Calculated properties

r2SCAN+rVV10 gives the removal of one surface atom as SrF2(g) on reconstructed hydroxylated tetragonal SrTiO$_{3}$(001), SrO-terminated, with OH bridging two Sr and lattice OH, after replacing 1.7 OH per nm² by F (1.21 nm² surface cell) (remark: not checked against measurements; an upper bound) a minimum removal energy over the sites sampled, any ligands coming from the surface of 4.82 eV.

rev-vdW-DF2//r2SCAN+rVV10 gives the removal of one surface atom as CH4(g) on initially bare 4H-SiC(11-20), after adsorbing 11.2 H per nm² (1.07 nm² cell) (remark: not checked against measurements; an upper bound) a minimum removal energy over the sites sampled, any ligands coming from the surface of 4.26 eV.

r2SCAN+rVV10 gives the removal of one surface atom as LaCl3(g) on initially bare hexagonal La2O3(0001), after adsorbing 11.6 HCl per nm² (1.20 nm² cell) (remark: not checked against measurements; a rebuilt layer, which a real surface needn't reach; an upper bound) a minimum removal energy over the sites sampled, any ligands coming from the surface of 4.71 eV.

r2SCAN+rVV10 predicts that the removal of one surface atom as GaCl3(g) on GaN(0001), with OH on three in four of the top Ga atoms and H2O on the rest, after adsorbing 7.6 HCl per nm² (1.05 nm² cell) (remark: not checked against measurements; a rebuilt layer, which a real surface needn't reach; an upper bound; the polar slab has an unscreened field; the starting surface has a lower form) has a minimum removal energy over the sites sampled, any ligands coming from the surface of 3.82 eV.

RPBE//r2SCAN+rVV10 gives the removal of one surface atom as H2O(g) on rearranged configuration of clean monoclinic ZrO$_{2}$(001) after HF adsorption at 16.8 molecules/nm² (1.07 nm² surface cell) (remark: not checked against measurements; a rebuilt layer, which a real surface needn't reach; an upper bound) a minimum removal energy over the sites sampled, any ligands coming from the surface of 0.58 eV.

RPBE//r2SCAN+rVV10 gives the removal of one surface atom as SiBr2(g) on silicon (111) surface, initially bare with a (2×2) adatom and rest-atom structure, with 2.6 × 10¹⁴ Br atoms/cm² adsorbed (1.53 nm² surface cell) (remark: not checked against measurements; an upper bound) a minimum removal energy over the sites sampled, any ligands coming from the surface of 3.27 eV.

rev-vdW-DF2//r2SCAN+rVV10 predicts that the removal of one surface atom as RuI3(g) on initially bare Ru(0001), after adsorbing 5.3 I per nm² (0.76 nm² cell) (remark: not checked against measurements; an upper bound) has a minimum removal energy over the sites sampled, any ligands coming from the surface of 10.82 eV.

r2SCAN+rVV10 predicts that the removal of one surface atom as NH3(g) on β-Si$_{3}$N$_{4}$(0001) precovered with 6.0 F nm⁻² and 6.0 NH nm⁻², with a further 2.7 HF nm⁻² adsorbed (1.50 nm² surface cell) (remark: not checked against measurements; a rebuilt layer, which a real surface needn't reach; an upper bound) has a minimum removal energy over the sites sampled, any ligands coming from the surface of 1.19 eV.

RPBE//r2SCAN+rVV10 predicts that the removal of one surface atom as GeH3(g) on Ge(110), with one H on each top Ge atom, after adsorbing 2.2 HCl per nm² (1.36 nm² cell) (remark: not checked against measurements; a rebuilt layer, which a real surface needn't reach; an upper bound) has a minimum removal energy over the sites sampled, any ligands coming from the surface of 2.54 eV.

RPBE//r2SCAN+rVV10 predicts that the removal of one surface atom as CO2(g) on diamond(111), with one H on each top C atom, after adsorbing 2.3 O per nm² (0.88 nm² surface cell) (remark: not checked against measurements; an upper bound) has a minimum removal energy over the sites sampled, any ligands coming from the surface of 2.27 eV.

rev-vdW-DF2//r2SCAN+rVV10 gives the removal of one surface atom as Pd(g) on Cl adsorbed on clean Pd(111), coverage 3.8 nm⁻² (0.79 nm² surface cell) (remark: not checked against measurements; an upper bound; its electronic state is in doubt; r2SCAN+rVV10's magnetism here may be an artefact) a minimum removal energy over the sites sampled, any ligands coming from the surface of 4.70 eV.

HSE06//r2SCAN+rVV10 predicts that the removal of one surface atom as GeH3(g) on Si0.5Ge0.5(100)-(2×1), with one H on each dimer atom, after adsorbing 4.9 HCl per nm² (1.23 nm² cell) (remark: not checked against measurements; a rebuilt layer, which a real surface needn't reach; an upper bound; one random arrangement of the alloy) has a minimum removal energy over the sites sampled, any ligands coming from the surface of 2.46 eV.